crystal & space group & system & functional & remark & CBM effective mass [m0] \\
\hline
Ga$_3$SeS$_2$ & Cm & 2D sheet, 1 layer & HSE06+D3(BJ) & - & 0.20 \\
Mo$_2$SeTe$_3$ & P2/m & 2D sheet, 1 layer & r2SCAN+rVV10 & - & 0.59 \\
Ba$_3$SeTe$_2$ & P$\bar{3}$m1 & - & DFT-LDA & - & 0.36 \\
AlMg$_2$NaSe$_3$S & Cm & - & DFT (PBEsol) & - & 0.21 \\
digallium pentatelluride (Ga$_2$Te$_5$) & C2/m & - & r2SCAN+D3(BJ) & - & 0.42 \\
Pb$_3$BaSeS$_3$ & I4/mmm & - & r2SCAN meta-GGA & - & 0.19 \\
MgRa$_2$F$_6$ & I4/mmm & - & r2SCAN meta-GGA & - & 0.42 \\
WMo2Se4Te2 & Cm & - & r2SCAN+D3(BJ) & doubtful & 0.60 \\
SnOsNbLi & F$\bar{4}$3m & - & HSE06 hybrid DFT & - & 0.39 \\
Sn$_2$Ca$_2$Ba$_2$As$_3$P & Cm & - & DFT (PBEsol) & doubtful & 0.59 \\
MgLa2HfO6 & R-3 & - & BEEF-vdW & - & 4.60 \\
Mg$_4$TeS$_3$ & Amm2 & - & DFT (PBEsol) & - & 0.25 \\
RaI$_4$ & P$\bar{1}$ & - & r2SCAN meta-GGA & doubtful & 0.92 \\
BaGaAlSeS3 & Aem2 & - & r2SCAN meta-GGA & - & 0.39 \\
NbMnCdZnO$_6$ & P1 & - & DFT (PBEsol) & doubtful & 1.02 \\
Mo$_3$S$_2$SeTe$_3$ & Cm & - & r2SCAN+rVV10+SOC & doubtful & 0.60 \\
InAl$_2$YN$_4$ & P2/m & - & r2SCAN meta-GGA & doubtful & 0.32 \\
Ba$_2$SiTe$_4$ & Ama2 & - & DFT-LDA & - & 0.38 \\
GaInAgNaTe$_4$ & I$\bar{4}$ & - & r2SCAN meta-GGA & - & 0.11 \\
Cd$_3$ZnCsPAs$_2$ & Fmmm & - & r2SCAN meta-GGA & - & 0.22 \\
SiGe$_3$S$_8$ & P1 & - & r2SCAN+D3(BJ) & - & 0.86 \\
K$_2$Sb$_2$STe$_3$ & P1 & - & mBEEF & - & 0.44 \\
Al$_2$SiO$_5$ & Cmcm & - & HSE06 hybrid DFT & - & 0.40 \\
BaSrSnGeN4 & I-4 & - & LMBJ & - & 0.37 \\